Simulation summary

monoclinic zinc cadmium mercury sulfide ZnCd4HgS6 (space group Pm) by rev-vdW-DF2 => electron effective mass 0.08 m_e
2H-SnS2 (space group P-3m1), sheet, 2 layers by PBEsol+D3(BJ) => electron effective mass 0.38 m_e
BiSbSe2Te (space group R3m), sheet, 2 layers by r2SCAN+rVV10 => electron effective mass 0.11 m_e
YLuNb2O8 (space group P1) by PBE => electron effective mass 2.06 m_e